Simulation summary

[rev-vdW-DF2//r²SCAN+rVV10] amorphous HfO2 with 6.7 OH per nm², reaction O-H* + CoCp(CO)2 → O-Co(CO)2* + CpH (CoCp(CO)2 = dicarbonyl(cyclopentadienyl)cobalt), 1.19 nm² cell (remark: not checked against measurements; one patch of a glass that a learned potential made; other bonds change too): ΔEr for forming the adsorbed products from the non-interacting reactants = 0.47 eV, reaction energy from the separated reactants to the separated products = 0.69 eV, desorption energy of the gaseous by-product = 0.22 eV